Simulation summary

Formula, Case, Theory, Remark, "log10 of the equilibrium site occupancy (fraction of sites) by the intact molecule at 250 °C, neglecting reactions"
a-Si₃N₄ with an areal density of 4.3 per nm² for NH₂ and 4.3 per nm² for NH, "tetrakis(dimethylamido)hafnium adsorbed on a full inhibitor layer of CF3COOH (bound by CF3COOH + NH2* → C2O2F3* + NH3; 3.4 per nm²), cell footprint 1.16 nm², gas pressure set to 10 Pa", transition-state theory on r²SCAN+rVV10, not checked against measurements; one patch of a glass that a learned potential made; the slab has a lower form; with estimated vibrations, -7.7